crystal & space group & case & method & remark & result \\
\hline
Sr2PtH6 & Cmce & (110) surface, 5.1 Å film & DFT-PBEsol & - & IP 4.14 eV \\
YSn3 & - & (111) film, about 11 Å thick, with Pb for the outermost Sn & AM05 & - & calculated energy band gap 0.00 eV \\
monoclinic SnPbLi$_2$S$_2$Se$_2$ & C2 & O-on-S substitution, 1 out of 8 & DFT-r2SCAN & - & calculated width of the largest electronic gap close to E$_F$ 2.034 eV; calculated E$_{LUMO}$ − E$_{HOMO}$ 2.034 eV \\
orthorhombic SnMgS$_2$ & Pmmm & neutral native S interstitial, 24-atom simulation cell & DFT-PBEsol & - & average DOS within approximately ±0.4 eV of the Fermi level 0.029 states/eV per atom \\
Zr3NiAuCuAl3 & P3 & neutral B interstitial, 27-atom cell, from the pure elements & MS-B86bl & doubtful: it includes the strain energy of another functional's geometry & E$_{form}$ 0.71 eV \\
orthorhombic SnCdRb$_2$ & Cmcm & neutral native Rb interstitial, 32 atoms per supercell, pure elements as reference & DFT (LDA) & doubtful: it includes the strain energy of another functional's geometry & E$_{form}$ 0.55 eV \\
cubic Al$_2$RuTi & F$\bar{4}$3m & - & AM05 & - & atomic volume 14.1 Å³/atom \\
HfCoP & Pnma & neutral Hf-on-Co antisite, 24-atom cell & SOGGA & doubtful: the moment doesn't fit the electron count, so bands are partly filled on this k-mesh & cell spin magnetic moment 0.582 μ_B; maximum local spin moment 0.131 μ_B \\